Computed values

[r²SCAN+rVV10] HgGe4I8 (space group C2/m): nearest neighbours (Ge–I) = 2.93 Å, nearest neighbours (Hg–I) = 3.60 Å
[r²SCAN] ZrFeCoAl (space group #216): density = 6.82 g/cm³
[r²SCAN] Li3SmS3 (space group #148): electron density of states mass = 3.7 m_e, effective density of conduction states at 300 K = 1.8e+20 per cm³, distance to the next conduction band = 0.21 eV, hole mass = 1.1 m_e, hole density of states mass = 1.3 m_e, effective density of valence states at 300 K = 3.9e+19 per cm³
[r²SCAN] Ba6Mn5OS15 (space group #20): energy above hull = 50 meV/atom, cohesive energy = 4.39 eV/atom, density = 4.36 g/cm³
[r²SCAN] TiTa2Mo6 (space group #162): interband ε2 (0.5 eV) = 74, interband ε2 (0.75 eV) = 50, interband ε2 (1 eV) = 40, interband ε2 (1.25 eV) = 39, interband ε2 (1.5 eV) = 33, interband ε2 (2 eV) = 25
[r²SCAN] Ti5VGa6 (space group #71): mean Bader charge (Ti) = 0.98 e, mean Bader charge (V) = 0.53 e, mean Bader charge (Ga) = -0.90 e
[r²SCAN] Ca3Co4Ga2 (space group #12): plasma frequency = 3.26 eV, rms Fermi velocity = 4.66 ×10⁵ m/s, resistivity times mean free path = 25.5 ×10⁻¹⁶ Ω m², lowest plasma frequency = 1.62 eV, highest plasma frequency = 4.78 eV, resistivity times mean free path along best axis = 12.8 ×10⁻¹⁶ Ω m²
[r²SCAN] LaScPd (space group P4/nmm): field gradient Vzz (La) = 3.12 ×10²¹ V/m², field gradient's asymmetry (La) = 0.00, quadrupole coupling size (La) = 15.5 MHz, highest NQR line (La) = 3.33 MHz, field gradient Vzz (Sc) = 2.04 ×10²¹ V/m², field gradient's asymmetry (Sc) = 0.00
[r²SCAN+rVV10] CaLa2Te4 (space group #122): mean electron mass = 0.60 electron masses
[r²SCAN] Sr3Pd4Al4 (space group #71): width of hyperbolic range = 0.00 eV, mean interband ε2 from 800 to 2500 nm = 32
[r²SCAN+rVV10] triarsenic acid (space group #2): bulk modulus = 32 GPa
[r²SCAN] Ti7WN8 (space group #225): permittivity at 633 nm (ε1) = -14, permittivity at 633 nm (ε2) = 3.7
[r²SCAN] Li4RhSnO6 (space group C2): mean electron mass = 19.00 electron masses
[r²SCAN+rVV10] C9H11Cu2N15 (space group #2): elastic constant (C44) = 10.0 GPa, elastic constant (C55) = 8.3 GPa, elastic constant (C66) = 7.4 GPa, elastic constant (C14) = 1.2 GPa, elastic constant (C15) = -13.2 GPa, elastic constant (C16) = -3.2 GPa
[r²SCAN] PtAg2Ga8 (space group C2/m): nearest neighbours (Ga–Ga) = 2.50 Å, nearest neighbours (Pt–Ga) = 2.53 Å, nearest neighbours (Ag–Ga) = 2.66 Å
[r²SCAN] Pd4Au3Pb (space group #139): electrons per atom (filled shells, Pb 6p) = 2.5, band centre from the Fermi level (filled shells, Pb 6p) = -4.23 eV
[r²SCAN] Sr2AgSn8 (space group P4/mmm): states at the Fermi level = 0.46 per eV per atom
[r²SCAN] Fe4Ir2GaSi (space group #115): colour CIELAB (L*) = 82, colour CIELAB (a*) = -2, colour CIELAB (b*) = 14, colour CIELAB (C*) = 14
[r²SCAN] HfTiMoCo (space group F-43m): sizes of spin moments (with spin-orbit coupling, Co) = 0.85 μB
[r²SCAN+rVV10] NpPuBr5 (space group #11): effective density of valence states at 300 K = 2e+20 per cm³, distance to the next valence band of its spin = 0.00 eV
[r²SCAN+rVV10] Fr2NbSCl5 (space group I4mm): electron density of states mass = 2.8 m_e, effective density of conduction states at 300 K = 1.2e+20 per cm³, distance to the next conduction band = 0.68 eV, hole mass = 3.4 m_e, hole density of states mass = 6.3 m_e, effective density of valence states at 300 K = 4e+20 per cm³
[HSE06] Cd2ZrF8 (space group #121): computed least direct gap = 7.34 eV, computed band gap with spin-orbit coupling = 6.85 eV
[r²SCAN] Nb5Ga2Al (space group #140): states at the Fermi level per eV per atom of its element (Nb 4d) = 0.75, states at the Fermi level per eV per atom of its element (Ga 4s) = 0.017, states at the Fermi level per eV per atom of its element (Ga 4p) = 0.18, states at the Fermi level per eV per atom of its element (Al 3p) = 0.19
[r²SCAN+U] flinkite (Mn3(AsO4)(OH)4): hole mass (along a) = 15 m_e, hole mass (along c) = 31 m_e
[r²SCAN+U] Li4Mn5O10 (space group #2): hole mass (at 28° from the normal to the bc plane) = 2.1 m_e, hole mass (at 2° from [1−11]) = 3.2 m_e, hole mass (at 18° from b) = 23 m_e
[r²SCAN+rVV10] KZrSe2F (space group #11): electrons per atom (filled shells, K 3p) = 6.0, band centre from the valence band top (filled shells, K 3p) = -12.88 eV, electrons per atom (filled shells, Zr 4d) = 2.3, band centre from the valence band top (filled shells, Zr 4d) = -2.97 eV, electrons per atom (filled shells, Se 4p) = 4.7, band centre from the valence band top (filled shells, Se 4p) = -1.76 eV
[r²SCAN] Pt2InGa (space group #11): resistivity times mean free path along worst axis = 21.7 ×10⁻¹⁶ Ω m²
[r²SCAN] Ca3Sn2N2 (space group #11), 119Sn Mössbauer spectrum: mean isomer shift against CaSnO3 or SnO2 = 2.11 mm/s
[r²SCAN] LiCa2IO6 (space group #14): energy of formation = -2.02 eV per atom
[r²SCAN] La4CuAl (space group #11): width of hyperbolic range = 0.00 eV, mean interband ε2 from 800 to 2500 nm = 50
[r²SCAN] MgPt3In5 (space group #15): nearest neighbours (Pt–In) = 2.74 Å, nearest neighbours (Mg–Pt) = 2.76 Å
[r²SCAN+rVV10] BiRh2Te2 (space group #194): width of hyperbolic range = 0.00 eV, mean interband ε2 from 800 to 2500 nm = 41